Calculated properties

We ran HSE on Ta2CoRu5 [No. 139] and found that its cell volume per atom is 13.9 Å3/atom. When In2NbVO8 [No. 3] is calculated with r²SCAN, the θD^el is 465.6 K. When TiMo2TaSi4 [No. 25] (uniaxial strain ∥ [010]: +3%, transverse dimensions constant) is calculated with r²SCAN, the density of states within about 0.2 eV of the Fermi energy is 0.435 states/eV per atom, the energy relative to the unstrained structure is 14.66 meV/atom and the tension-positive uniaxial stress is 10.14 GPa. When CoNiAg4 [P4/mmm] (on the lattice of CoNiCu4) is calculated with TM, the magnetization M is 0.24 μ_B/atom. When B3AlN3As [No. 8] is calculated with MACE-MPA-0 (machine-learned potential), the cell volume per atom is 9.1 Å3/atom. We ran LDA on CsVTe2 [No. 15] (remark: doubtful: it includes the strain energy of another functional's geometry) and found that its formation enthalpy is -0.47 eV per atom. We ran LAK on Heusler FeCo2Ge (-0.8% axial strain in the [111] direction) and found that its density of states within about 0.2 eV of the Fermi energy is 0.145 states/eV per atom, its spin polarization near EF is 99.61 % and its highest spin moment of any atom is 3.129 μB. We ran GGA-PBEsol on MgCdZnO3 [No. 8] (remark: without LO-TO splitting) and found that its highest Γ-point phonon frequency is 532 cm⁻¹.